| formula | space group | system | functional | remark | result |
|---|---|---|---|---|---|
| beta-ReCl4 | P2/c | -1% uniaxial strain along [001] | PBE+D3(BJ) | - | energy relative to the unstrained cell 0.243 meV/atom; uniaxial stress, positive in tension -0.197 GPa |
| TiMoSe₄ | No. 187 | +2% [0001] uniaxial strain | LDA | - | energy relative to the unstrained cell 0.929 meV/atom; uniaxial stress, positive in tension 0.777 GPa |
| cubic perovskite BaMoO₃ | - | ε_biax = +3% in the (110) plane, all other strains zero | MACE-MPA-0 (machine-learned potential) | - | energy relative to the unstrained cell 23.38 meV/atom; mean in-plane stress, positive in tension 8.342 GPa |
| tetragonal ZrO₂ | - | +1% [110] uniaxial strain | MACE-MPA-0 (machine-learned potential) | - | energy relative to the unstrained cell 1.401 meV/atom; uniaxial stress, positive in tension 3.813 GPa |
| rutile SnO₂ | No. 136 | -0.75% [001] uniaxial strain | PBE | - | energy relative to the unstrained cell 0.681 meV/atom; uniaxial stress, positive in tension -2.162 GPa |
| orthorhombic tridymite (SiO₂) | No. 20 | +2.4% [100] uniaxial strain | non-SCC DFTB (tight binding) | - | energy relative to the unstrained cell 1.098 meV/atom; uniaxial stress, positive in tension 1.048 GPa |
| TiSiO₄ | No. 216 | under biaxial strain of +0.75% in the (001) plane | PBE | - | energy relative to the unstrained cell 0.564 meV/atom; mean in-plane stress, positive in tension 0.634 GPa |
| MnFe₂Co | No. 65 | ε_biax = +4.5% in the (100) plane, all other strains zero | PBEsol | doubtful | energy relative to the unstrained cell 59.67 meV/atom |
| RbCaInP2 | P-4m2 | +2.4% biaxial strain in the (001) plane | MACE-MPA-0 (machine-learned potential) | - | energy relative to the unstrained cell 4.685 meV/atom; mean in-plane stress, positive in tension 0.875 GPa |
| MnSe | No. 166 | under biaxial strain of +2% in the (0001) plane | HSE06 | doubtful: it includes the strain energy of another functional's geometry | energy relative to the unstrained cell -0.579 meV/atom |
| Al₃P₂As | No. 156 | -0.75% [0001] uniaxial strain | PBEsol | - | energy relative to the unstrained cell 0.539 meV/atom; uniaxial stress, positive in tension -1.042 GPa |
| gamma-InSe | No. 160 | under uniaxial strain of +1.6% in the [11-20] direction, other dimensions fixed | LDA | doubtful: it includes the strain energy of another functional's geometry | energy relative to the unstrained cell 4.658 meV/atom |